Computed values

With r²SCAN, we obtain for Ag$_3$Ga$_3$W$_2$O$_{12}$ [No. 230] a shear elastic modulus of 46 GPa and an E of 121 GPa. With r²SCAN, we obtain for Ni$_6$Si$_2$B [No. 189] a heat of formation of -0.47 eV/atom.